Computed values

[PBEsol] triclinic ordered NaCd0.5Zn1.5Al0.5Ga0.5S4 in No. 1: lowest optical phonon frequency at Γ (imaginary shown as negative) = 53.43 cm^-1, average high-frequency dielectric constant = 5.201, orientationally averaged refractive index in the long-wavelength limit = 2.280
[PET-MAD-S 1.6 (machine-learned potential)] monoclinic Sn5GeSi3C in No. 8: heat of formation = 0.33 eV per atom
[HSE06] monoclinic SrCa2In2As4 in No. 12: heat of formation = -0.92 eV per atom
[PBEsol] hexagonal TaZr2 in No. 191: near-Fermi-level density of states (DOS, window half-width ≈ 0.2 eV) = 1.251 states/eV per atom, avg. Fermi velocity v_F = 3.279 10⁵ m/s, polycrystalline shear modulus in the Voigt-Reuss-Hill approximation = 37.22 GPa, Young's modulus E in the Hill approximation = 102.0 GPa, elastic modulus C11 = 188.5 GPa, elastic modulus C12 = 125.8 GPa
[LDA] monoclinic CuAg2Ni3O6 in No. 12: near-Fermi-level density of states (DOS, window half-width ≈ 0.4 eV) = 0.561 states/eV per atom, spin polarization ratio near the Fermi energy = 24.50 %, largest on-site spin moment = 0.595 μB
[TM] ScIn5N6 in P3m1: calculated band gap = 0.26 eV
[PBEsol] tetragonal TiCo4Ag3 in No. 139 (remark: doubtful): elastic modulus C13 = 133.8 GPa, elastic modulus C33 = 194.0 GPa, elastic modulus C44 = 95.35 GPa, largest on-site spin moment = 1.391 μB, Poisson's ratio (Hill) = 0.326, aggregate compressional wave velocity V_P = 5.150 km s⁻¹
[PBEsol] monoclinic InGe2 in No. 12: lattice constant a = 4.590 Å, b-axis length = 4.674 Å, unit cell dimension c = 6.212 Å, mass per unit volume = 6.916 g/cc, mean NN distance = 2.873 Å, lattice angle β of the conventional cell = 110.4 degrees